compound; space group; system; method; remark; result
Si(100)-(2×1)-H phase with all dimers doubly occupied as H–Si–Si–H; -; "band of the Si-H stretch of SiH bonded to three Si (the lower in wavenumber of 2 such; 3 modes per cell) at the reacting site after the step Si-H* + Hf(MeCp)2Me(OMe) → Si-Hf(MeCp)2(OMe)* + CH4, simulation cell of 1.2 nm²"; rev-vdW-DF2; the product may have lower forms; harmonic freq. (intensity-weighted avg.) 2060 cm^-1
HfZrO4; Pc; Al on Zr's site next to N on O's site, polar orthorhombic phase, Hf and Zr in alternate (001) planes, charge +3, at a 3-fold site of O, C1 symmetry, local vibrational mode: the highest of 2; r2SCAN; its lab check passed, but had no case like this; "harmonic vibrational wavenumber 1156 cm^-1; localised-mode wavenumber in the harmonic approximation for ¹⁵N rather than ¹⁴N on the defect's N site 1134 cm^-1"